Computed values

GGA-PBEsol gives diffusion of V_Ir along the Σ3 (112) symmetric tilt grain boundary with a [1-10] tilt axis in CsCl-type IrAl (remark: not checked against measurements) a migration barrier in the easiest direction minus the bulk's, plus the segregation energy of -0.62 eV.

RPBE predicts that diffusion of the Mo self-interstitial along the coincidence interface of tetragonal MoSi2(110) with bcc Ta(110) (matched at 3:7 surface cells, rotated by 24.7°, Ta strained by 1.4% and -3.1%) (remark: the same calculation in r2SCAN missed its lab check; an idealized interface; metastable, as the host can rebuild around the defect; the defect's lowest form includes an antisite, and might come apart; may depend on the cell's width) has a migration barrier in the easiest direction minus the bulk's, plus the segregation energy of -2.90 eV.